First-principles data

Cl-terminated Si(100)-(2×1) (one Cl per dimer atom) vs. a-SiO2 (4.1 OH/nm²), initial uptake of SnCl4 with no inhibitor, precursor gas at 10 Pa
functional: transition-state theory on HSE06-D3(BJ)//r2SCAN+rVV10 (no better than guessing on published processes)
remark: r2SCAN+rVV10 missed its lab check on sticking probabilities; first steps on ideal surfaces, not a film's selectivity; one patch of a glass that a learned potential made; the limits are for a further step that takes 1 s or no time; the slab has a lower form; this approach missed its lab check on selectivity; uptake on Cl-terminated Si may be too low; uptake on SiO2 may be too low
lower bound on log10 of the uptake rate on chlorine-terminated silicon relative to SiO2 at 250 °C: -24.1
lower bound on log10 of the uptake rate on chlorine-terminated silicon relative to SiO2 at 400 °C: -21.4
lower bound on log10 of the uptake rate on chlorine-terminated silicon relative to SiO2 at 550 °C: -19.7
upper bound on log10 of the ratio of the uptake rate on Cl-terminated Si to that on SiO2 at 250 °C: -19.3
upper bound on log10 of the ratio of the uptake rate on Cl-terminated Si to that on SiO2 at 400 °C: -14.7
upper bound on log10 of the ratio of the uptake rate on Cl-terminated Si to that on SiO2 at 550 °C: -11.9

perovskite-structured SrTiO3, (110) film at -3% biaxial strain, space group Imm2, pseudocubic axes a ≤ b
functional: GGA-PBEsol
remark: the same calculation in PBEsol on the r2SCAN+rVV10 structure missed its lab check
electronic contribution to the permittivity along a: 6.25
relative permittivity at optical frequencies for E ∥ b: 6.25
ε∞ along c: 6.29

H2O2-induced Ge–Ge bond oxidation in a Ge(GeH3)2(OH)-GeH3 cluster modeling elemental Ge under aqueous conditions, 3 extra explicit waters, c(etchant) = 1 mol/L, oxidation in one step
functional: ωB97M-V/C-PCM//B3LYP-D4
remark: this method missed its lab check; the change with temperature is unreliable; B3LYP-D4 and ωB97M-V disagree, so the saddle may be misplaced; probably too high, as this functional overestimates saddles with a long O-O bond; ωB97M-V's barriers for Ge and SiGe are far above those from measured etch rates
base-10 logarithm of the per-bond Eyring rate in s⁻¹ at 80 °C and an etchant concentration of 1 mol L⁻¹: -12.0

YPd (Cmcm, #63), r2SCAN cell and atomic positions, with b > c > a
functional: PBEsol + Boltzmann transport with a constant relaxation time
remark: the same calculation in r2SCAN missed its lab check on Hall coefficients for a constant mean free path; the mean Hall coefficient's sign depends on the scattering that is assumed; so anisotropic that a polycrystal's value can lie far from the mean
ordinary RH at 295 K (H ∥ a, low-field limit, negative if electron-like): -0.344 ×10⁻¹⁰ m³/C
initial slope dρ_H/dB of the ordinary Hall resistivity for B ∥ b at 295 K (negative if electron-like): 0.467 ×10⁻¹⁰ m³/C
ordinary Hall coefficient R0 in the low-field limit (T = 295 K, H ∥ c, negative for electrons): -0.477 ×10⁻¹⁰ m³/C
ordinary ⟨RH⟩ (295 K, B → 0, orientation average): -0.118 ×10⁻¹⁰ m³/C

titanium aluminide (TiAl) (P4/mmm, #123), interstitial S atom, lowest-energy site, S coordinated by 4 Ti and 2 Al, relative to gas-phase S2
functional: PBEsol on rescaled r2SCAN geometries
remark: not checked against measurements; run without spin, though r2SCAN would give the crystal moments
energy of solution ΔE_sol (ZPE not included): -0.70 eV
energy of dissolution (r2SCAN ZPVE included): -0.64 eV

gas-phase dissociative electron attachment e⁻ + RuCp(SiH3)(CO)2 → RuCp(CO)2⁻ + SiH3
functional: r2SCAN-D4//ωB97X-D3(BJ)
remark: not checked against measurements
thermochemical threshold Eth(0 K): 1.10 eV

silicon (Si), interstitial K atom, charge state +1, free-carrier scattering neglected, defect concentration 1 × 10²⁰ cm⁻³
functional: r2SCAN + T-matrix and Boltzmann transport
remark: this method missed its lab check on dopants that give free carriers
average rate of phonon scattering by defects at 1 THz from bond-stiffness changes alone: 0.053 ns⁻¹
average rate of phonon scattering by defects at 1.5 THz from bond-stiffness changes alone: 0.27 ns⁻¹
average rate of phonon scattering by defects at 2 THz from bond-stiffness changes alone: 0.90 ns⁻¹
average rate of phonon scattering by defects at 3 THz from bond-stiffness changes alone: 6.6 ns⁻¹
average rate of phonon scattering by defects at 4 THz from bond-stiffness changes alone: 68 ns⁻¹
average rate of phonon scattering by defects at 6 THz from bond-stiffness changes alone: 190 ns⁻¹

amorphous In-Ga-Zn-O (In:Ga:Zn = 1:3:6), Zn atom (bonded to 4 O; 2.59 Å from the defect) at interstitial H (charge -1; as a hydroxyl; nearest metals Ga at 2.3 Å, Zn at 2.4 Å, Zn at 2.5 Å, Zn at 2.6 Å and Zn at 2.6 Å)
functional: r²SCAN
remark: not checked against measurements; a learned potential made the glass; metals trap two of the electrons, and in HSE06 such forms are almost never as stable as charge +1; includes a lasting rearrangement of the glass; without the cell's charged background, about 0.2 eV higher per unit of positive charge; with the core hole its sign may differ
initial-state Zn 1s core-level binding energy shift relative to the Zn average in the defect-free film: -0.07 eV
ΔEB(Zn 1s, initial state) with respect to the same site in the defect-free cell: -0.05 eV